{"compound": "H-terminated Si(111) (one H per surface Si atom)", "system": "etch step (*Si)GeBr3 + HBr(g) → *SiH + GeBr4(g) (HBr breaking the last Ge-Si back bond), 1.15 nm² cell", "method": "r²SCAN+rVV10", "new Si-H bond length in the product [Å]": 1.49}
{"compound": "am-SiO₂ with 4.1 F per nm² of surface", "system": "etch step (*O)2SiF2 + Cl(g) → (*O)SiClF2 + *O• (Cl• breaking the Si-O back bond, from the Si side; once the site has reacted with 1 HF), at a site where one Si atom starts bonded to F at 1.56, F at 1.57, O at 1.60, O at 1.60 Å, 1.45 nm² cell", "method": "r²SCAN+rVV10", "remark": "this method missed its lab check on barriers; one patch of a glass that a learned potential made; one site of one small amorphous model; semilocal DFT tends to lower or remove radicals' barriers; the surface is metastable, as it has a lower form", "reaction barrier with respect to the adsorbed reactant [eV]": 1.28, "overall activation barrier (maximum energy increase from any state to a subsequent one) [eV]": 1.28}